Computed values

With r2SCAN+rVV10, we obtain for the band of the O-C stretch of CH3 bonded to O (mixed with the Hf-O stretch of O bonded to C and Hf; the highest in wavenumber of 3 such; one mode per cell) at the reacting site before the step O-Hf(OMe)3* + H2S → O-Hf(OMe)2(SH)* + MeOH (earlier: Hf(OMe)4 monomer binds at O-H and loses OMe as MeOH) on (101)-oriented alpha-cristobalite SiO2 with 4.9 Q3 Si-OH surface sites per nm² (in-plane cell area of 1.6 nm²) (remark: such values missed their lab check in r2SCAN+rVV10) a harmonic wavenumber of 1207 cm-1 and a harmonic wavenumber with D in place of H of 1204 cm-1.